1. Si₀.₉Y₀.₁O₀.₈₁₈N₀.₇₅₅ glass: r²SCAN+rVV10 (remark: a learned potential made the glass; this method failed its lab check; its conductivities tend to be low) Allen-Feldman thermal conductivity at 300 K 1.02 W/(m K), thermal diffusivity at 300 K 0.528 mm²/s
2. amorphous Hf74Y15Si11 oxide: r²SCAN+rVV10 (remark: a learned potential made the glass) Cahill-Pohl minimum thermal conductivity at 300 K 0.92 W/(m K), Cahill-Pohl minimum thermal conductivity at high temperature 1.0 W/(m K), longitudinal speed of sound 4.82 km/s, transverse speed of sound 2.54 km/s
3. Ta₂₈.₅₇O₇₁.₄₃ glass, As(Ta), mean over sites: HSE06 (remark: this method failed its lab check; a learned potential made the glass) transition level above valence band (0/-2) 2.96 eV, transition level below conduction band (0/-2) 1.93 eV
4. amorphous Si37Te40Se23: r²SCAN+rVV10 (remark: a learned potential made the glass) electronic dielectric constant 7.09, static dielectric constant 9.43
5. amorphous Si78Ta22 oxide: HSE06 (remark: a learned potential made the glass) computed gap with tail states 5.260 eV
6. non-crystalline W₆₄Ta₃₆: r²SCAN (remark: a learned potential made the glass; some cells are partly ordered; not converged) thermopower at 300 K 0.7 μV/K
7. 20.9B₂O₃-39.2SiO₂-34.2CaO-5.7Al₂O₃ glass (mol%): r²SCAN (remark: a learned potential made the glass) static dielectric constant 6.440
8. 48.4GeO₂-34.1ZrO₂-9.9Nb₂O₅-7.7SiO₂ glass (mol%): r²SCAN+rVV10 (remark: a learned potential made the glass; this method failed its lab check; its conductivities tend to be low) Allen-Feldman thermal conductivity at 300 K 0.744 W/(m K), thermal diffusivity at 300 K 0.346 mm²/s